Calculated properties

OFR2 run on RuCaSr₂O₆ in Fm3̄m (remark: not the ground state) finished: computed VBM–CBM gap = 0.00 eV
hybrid DFT (HSE06) run on NbVO₄ (001) in I4₁/a, 5.1 Å film finished: computed VBM–CBM gap = 1.86 eV
BEEF-vdW run on CdMgSSe in Cm, Cu_{Mg} defect (next to 1 S and 3 Se), 1 in 8 (remark: doubtful: the moment doesn't fit the electron count, so bands are partly filled on this k-mesh) finished: net magnetic moment of the simulation cell (spin only) = 0.552 μ_B, largest single-site spin moment (m_max) = 0.186 μ_B
PET-OMat-S (machine-learned potential) run on Zn₃S₂Se in P4̄m2, P_{S} defect (site 2 of 2), 1 in 16 finished: ΔE_sub = 1.78 eV
BEEF-vdW run on Zr3RhPd2Al3 in P-62m, (10-10) surface, 6.2 Å film finished: E_vac − EF = 3.74 eV
PET-OMAD-S (machine-learned potential) run on SrCa2Zn2 in Cmmm finished: heat of formation = -0.17 eV atom⁻¹
DFT (r2SCAN) run on Ca₂TeCl₂ in P3̄m1 finished: electron effective mass = 0.55 m_0
TASK run on Cs3HSe2O8 in C2/m finished: computed largest energy gap near the Fermi level = 6.259 eV, computed occupied-unoccupied gap = 6.259 eV
DFT (r2SCAN) run on Ga₄Pt₆La in P6̄m2, Si_{Ga} defect (9-fold site), 1 in 12 finished: average DOS within approximately ±0.4 eV of the Fermi level = 0.396 states/eV per atom
DFT (r2SCAN) run on GaPdCoTi in F4̄3m finished: average DOS within approximately ±0.4 eV of the Fermi level = 0.357 states/eV per atom, spin polarisation near the Fermi level = 34.58 %, largest single-site spin moment (m_max) = 1.649 μ_B
EV93 run on Pd₂YSb in P6₃/mmc, neutral V_{Sb} defect, 32-atom cell finished: average DOS within approximately ±0.4 eV of the Fermi level = 0.567 states/eV per atom
DFT (PBEsol) run on AlFeCrHf in F4̄3m, neutral V_{Hf} defect, 32-atom cell (remark: doubtful: the moment doesn't fit the electron count, so bands are partly filled on this k-mesh) finished: net magnetic moment of the simulation cell (spin only) = 16.23 μ_B, largest single-site spin moment (m_max) = 2.519 μ_B